formula & space group & functional & calculated band gap with SOC [eV] \\
\hline
LaPt2Cu & R-3m, no. 166 & DFT-r2SCAN & 0.00 \\